First-principles data

gaseous AlF(OH) (name: fluoro(hydroxo)aluminium) was studied in G0W0@ωB97X-D3(BJ)//ωB97X-D3(BJ) (remark: not checked against measurements), where its electron binding energy of occupied level 7, numbered downward from the highest with degenerate levels taken together equals 17.9 eV, its electron binding energy of occupied level 8, numbered downward from the highest with degenerate levels taken together equals 31.0 eV and its electron binding energy of occupied level 9, numbered downward from the highest with degenerate levels taken together equals 35.8 eV.
Within G0W0@ωB97X-D3(BJ)//ωB97X-D3(BJ), gaseous IrS (name: iridium monosulfide) (remark: not checked against measurements) is found to have an electron binding energy of occupied level 7, numbered downward from the highest with degenerate levels taken together of 10.9 eV, an electron binding energy of occupied level 8, numbered downward from the highest with degenerate levels taken together of 12.2 eV, an electron binding energy of occupied level 9, numbered downward from the highest with degenerate levels taken together of 12.4 eV, an electron binding energy of occupied level 10, numbered downward from the highest with degenerate levels taken together of 13.0 eV, an electron binding energy of occupied level 11, numbered downward from the highest with degenerate levels taken together of 20.7 eV and an electron binding energy of occupied level 12, numbered downward from the highest with degenerate levels taken together of 21.8 eV.